Simulation summary

orthorhombic Mg2CdSc6Zn3 [Cmmm] by r²SCAN+SOC (remark: doubtful: it includes the strain energy of another functional's geometry) => ΔH_mix relative to MgSc2Zn (P4/mmm) and CdSc2Zn (P4/mmm) -3.167 meV per atom